{"compound": "cubic C", "space_group": "Fd-3m, no. 227", "system": "under [211] uniaxial tensile stress", "method": "RPBE", "true tensile stress σ at ε = 13.8% [GPa]": 85.6, "true tensile stress σ at ε = 14.4% [GPa]": 85.2, "true tensile stress σ at ε = 15% [GPa]": 80.9}
{"compound": "Si", "space_group": "Fd-3m, no. 227", "system": "ordered Al-for-Si substitution (1 per 16 Si sites), neutral Si15Al supercell, space group F-43m, uniaxial tension along [111], all other stress components relaxed", "method": "PBEsol", "true tensile stress σ at ε = 1% [GPa]": 1.14, "true tensile stress σ at ε = 2.5% [GPa]": 3.01, "true tensile stress σ at ε = 5% [GPa]": 6.37, "true tensile stress σ at ε = 7.5% [GPa]": 9.87, "true tensile stress σ at ε = 10% [GPa]": 13.1, "true tensile stress σ at ε = 12.5% [GPa]": 15.9}
{"compound": "cubic MgO", "space_group": "Fm-3m, no. 225", "system": "under [100] uniaxial tensile stress", "method": "PBEsol", "remark": "past the first instability in r2SCAN", "true tensile stress σ at ε = 12.5% [GPa]": 15.2, "true tensile stress σ at ε = 15% [GPa]": 15.8, "true tensile stress σ at ε = 17.5% [GPa]": 16.0, "true tensile stress σ at ε = 20% [GPa]": 16.0, "true tensile stress σ at ε = 22.5% [GPa]": 15.7}
{"compound": "cubic Ta", "space_group": "Im-3m, no. 229", "system": "under [221] uniaxial tensile stress", "method": "r²SCAN", "remark": "past the first instability in r2SCAN", "true tensile stress σ at ε = 22.5% [GPa]": 23.9, "true tensile stress σ at ε = 25% [GPa]": 25.4, "true tensile stress σ at ε = 27.5% [GPa]": 26.5, "true tensile stress σ at ε = 30% [GPa]": 26.6, "true tensile stress σ at ε = 32.5% [GPa]": 26.2, "true tensile stress σ at ε = 35% [GPa]": 24.6}
{"compound": "cubic Cu", "space_group": "Fm-3m, no. 225", "system": "under [111] uniaxial tensile stress", "method": "r²SCAN", "remark": "past the first instability in r2SCAN", "true tensile stress σ at ε = 22.5% [GPa]": 24.1, "true tensile stress σ at ε = 25% [GPa]": 23.8, "true tensile stress σ at ε = 27.5% [GPa]": 23.4}
{"compound": "cubic BAs", "space_group": "F-43m, no. 216", "system": "under [110] uniaxial tensile stress", "method": "RPBE", "true tensile stress σ at ε = 1% [GPa]": 2.77, "true tensile stress σ at ε = 2.5% [GPa]": 6.60, "true tensile stress σ at ε = 5% [GPa]": 12.2, "true tensile stress σ at ε = 7.5% [GPa]": 16.9, "true tensile stress σ at ε = 10% [GPa]": 20.7, "true tensile stress σ at ε = 12.5% [GPa]": 23.8}
{"compound": "AlN", "space_group": "P63mc, no. 186", "system": "ordered Zn-for-Al substitution (1 per 8 Al sites), wurtzite, charge-neutral Al7ZnN8 supercell, space group P3m1, uniaxial tension along [0001], other stress components relaxed", "method": "r²SCAN", "true tensile stress σ at ε = 15% [GPa]": 40.6, "true tensile stress σ at ε = 15.6% [GPa]": 40.6, "true tensile stress σ at ε = 15.9% [GPa]": 39.5}
{"compound": "tetragonal ZrO2", "space_group": "P42/nmc, no. 137", "system": "tetragonal structure, in tension along [001], other stresses relaxed", "method": "PBEsol", "true tensile stress σ at ε = 1% [GPa]": 2.76, "true tensile stress σ at ε = 2.5% [GPa]": 6.41}
{"compound": "rhombohedral LiTaO3", "space_group": "R3c, no. 161", "system": "LiNbO3-type crystal, [10-10] tensile test, cell otherwise free to relax", "method": "PBEsol", "true tensile stress σ at ε = 1% [GPa]": 1.99, "true tensile stress σ at ε = 2.5% [GPa]": 4.82, "true tensile stress σ at ε = 5% [GPa]": 8.90, "true tensile stress σ at ε = 7.5% [GPa]": 11.9, "true tensile stress σ at ε = 8.8% [GPa]": 12.8, "true tensile stress σ at ε = 9.3% [GPa]": 12.9}
{"compound": "orthorhombic TiSi2", "space_group": "Fddd, no. 70", "system": "C54, lattice parameters b < a < c, under purely uniaxial tensile stress in the [101] direction", "method": "RPBE", "true tensile stress σ at ε = 1% [GPa]": 1.95, "true tensile stress σ at ε = 2.5% [GPa]": 4.80, "true tensile stress σ at ε = 5% [GPa]": 9.29, "true tensile stress σ at ε = 7.5% [GPa]": 13.4, "true tensile stress σ at ε = 10% [GPa]": 16.7, "true tensile stress σ at ε = 12.5% [GPa]": 19.0}
{"compound": "Al2O3", "space_group": "R-3c", "system": "corundum-type structure, in tension along [10-1-1], other stresses relaxed", "method": "RPBE", "true tensile stress σ at ε = 10% [GPa]": 15.3, "true tensile stress σ at ε = 11.2% [GPa]": 14.9, "true tensile stress σ at ε = 12.5% [GPa]": 14.4}
{"compound": "cubic TiN", "space_group": "Fm-3m, no. 225", "system": "[100] tensile test under a steady hydrostatic tensile preload of 2 GPa, otherwise free to deform, stress and strain zeroed after preloading", "method": "PBEsol", "true tensile stress σ at ε = 1% [GPa]": 5.63, "true tensile stress σ at ε = 2.5% [GPa]": 12.8, "true tensile stress σ at ε = 5% [GPa]": 22.0, "true tensile stress σ at ε = 7.5% [GPa]": 28.5}
{"compound": "W", "space_group": "Im-3m", "system": "in tension along [221], other stresses relaxed", "method": "PBEsol", "true tensile stress σ at ε = 15% [GPa]": 34.7, "true tensile stress σ at ε = 17.5% [GPa]": 37.9, "true tensile stress σ at ε = 20% [GPa]": 40.3, "true tensile stress σ at ε = 22.5% [GPa]": 42.1, "true tensile stress σ at ε = 25% [GPa]": 43.0, "true tensile stress σ at ε = 27.5% [GPa]": 42.8}
{"compound": "cubic Al", "space_group": "Fm-3m, no. 225", "system": "constant hydrostatic P = 8 GPa, tension ∥ [100], other σij relaxed, σ and ε referenced to the state under P alone", "method": "r²SCAN", "remark": "past the first instability in r2SCAN", "true tensile stress σ at ε = 17.5% [GPa]": 17.4, "true tensile stress σ at ε = 20% [GPa]": 18.9, "true tensile stress σ at ε = 22.5% [GPa]": 20.3, "true tensile stress σ at ε = 25% [GPa]": 21.4, "true tensile stress σ at ε = 27.5% [GPa]": 22.2, "true tensile stress σ at ε = 30% [GPa]": 22.8}
{"compound": "hexagonal SiC", "space_group": "P63mc, no. 186", "system": "4H phase, stretched in the [2-1-10] direction, transverse and shear stresses relaxed", "method": "PBEsol", "true tensile stress σ at ε = 30% [GPa]": 55.8, "true tensile stress σ at ε = 32.5% [GPa]": 55.4}
{"compound": "cubic Mo", "space_group": "Im-3m, no. 229", "system": "[111] tensile test under a steady hydrostatic tensile preload of 2 GPa, otherwise free to deform, stress and strain zeroed after preloading", "method": "r²SCAN", "true tensile stress σ at ε = 15% [GPa]": 24.2, "true tensile stress σ at ε = 17.5% [GPa]": 27.0, "true tensile stress σ at ε = 20% [GPa]": 29.2}
{"compound": "GaN", "space_group": "P63mc", "system": "wurtzite structure, in tension along [2-1-10], other stresses relaxed", "method": "PBEsol", "true tensile stress σ at ε = 26.2% [GPa]": 36.2, "true tensile stress σ at ε = 26.9% [GPa]": 35.8, "true tensile stress σ at ε = 27.5% [GPa]": 35.0}
{"compound": "Al3Sc", "space_group": "Pm-3m", "system": "L12 structure, in tension along [110], other stresses relaxed", "method": "PBEsol", "true tensile stress σ at ε = 15% [GPa]": 10.1, "true tensile stress σ at ε = 17.5% [GPa]": 10.3, "true tensile stress σ at ε = 18.8% [GPa]": 10.3, "true tensile stress σ at ε = 20% [GPa]": 9.71}
{"compound": "cubic RuAl", "space_group": "Pm-3m, no. 221", "system": "constant hydrostatic P = 4 GPa, tension ∥ [111], other σij relaxed, σ and ε referenced to the state under P alone", "method": "r²SCAN", "remark": "run without spin, though a magnetic state lies lower at the highest stress; past the first instability in r2SCAN", "true tensile stress σ at ε = 15% [GPa]": 26.1, "true tensile stress σ at ε = 17.5% [GPa]": 26.6, "true tensile stress σ at ε = 20% [GPa]": 26.5, "true tensile stress σ at ε = 22.5% [GPa]": 26.2, "true tensile stress σ at ε = 25% [GPa]": 26.5, "true tensile stress σ at ε = 27.5% [GPa]": 26.4}
{"compound": "tetragonal In", "space_group": "I4/mmm, no. 139", "system": "body-centred tetragonal structure, in tension along [001], other stresses relaxed", "method": "r²SCAN", "remark": "in r2SCAN the structure is unstable, or nearly so, even before it's strained", "true tensile stress σ at ε = 30% [GPa]": 4.30, "true tensile stress σ at ε = 32.5% [GPa]": 4.44, "true tensile stress σ at ε = 35% [GPa]": 4.52, "true tensile stress σ at ε = 37.5% [GPa]": 4.56, "true tensile stress σ at ε = 40% [GPa]": 4.57, "true tensile stress σ at ε = 42.5% [GPa]": 4.56}
{"compound": "cubic CdTe", "space_group": "F-43m, no. 216", "system": "under [100] uniaxial tensile stress", "method": "RPBE", "true tensile stress σ at ε = 15% [GPa]": 4.16, "true tensile stress σ at ε = 17.5% [GPa]": 4.93, "true tensile stress σ at ε = 20% [GPa]": 5.70, "true tensile stress σ at ε = 22.5% [GPa]": 6.46, "true tensile stress σ at ε = 25% [GPa]": 7.17, "true tensile stress σ at ε = 27.5% [GPa]": 7.83}
{"compound": "tetragonal TaAl3", "space_group": "I4/mmm, no. 139", "system": "D022 structure, in tension along [001], other stresses relaxed", "method": "RPBE", "remark": "past the first instability in r2SCAN", "true tensile stress σ at ε = 17.5% [GPa]": 26.6, "true tensile stress σ at ε = 20% [GPa]": 27.6, "true tensile stress σ at ε = 22.5% [GPa]": 28.1, "true tensile stress σ at ε = 25% [GPa]": 28.2, "true tensile stress σ at ε = 27.5% [GPa]": 27.9, "true tensile stress σ at ε = 30% [GPa]": 27.3}
{"compound": "cubic CoSi2", "space_group": "Fm-3m, no. 225", "system": "fluorite structure, [100] tension superimposed on a constant hydrostatic tension of 2 GPa, other stress components relaxed, stress and strain relative to the hydrostatic state", "method": "r²SCAN", "remark": "run without spin, though a magnetic state lies lower at the highest stress", "true tensile stress σ at ε = 1% [GPa]": 1.33, "true tensile stress σ at ε = 2.5% [GPa]": 3.12, "true tensile stress σ at ε = 5% [GPa]": 5.86, "true tensile stress σ at ε = 7.5% [GPa]": 8.39, "true tensile stress σ at ε = 10% [GPa]": 10.7, "true tensile stress σ at ε = 12.5% [GPa]": 12.6}
{"compound": "GaAs", "space_group": "F-43m, no. 216", "system": "ordered C-for-Ga substitution (1 per 8 Ga sites), neutral Ga7CAs8 supercell, space group F-43m, uniaxial tension along [111], all other stress components relaxed", "method": "r²SCAN", "remark": "the structure may change to another form before the highest stress; run without spin, though a magnetic state lies lower at the highest stress", "true tensile stress σ at ε = 11.6% [GPa]": 7.76, "true tensile stress σ at ε = 11.9% [GPa]": 7.97, "true tensile stress σ at ε = 12.5% [GPa]": 8.27, "true tensile stress σ at ε = 15% [GPa]": 9.40, "true tensile stress σ at ε = 17.5% [GPa]": 9.99, "true tensile stress σ at ε = 20% [GPa]": 10.2}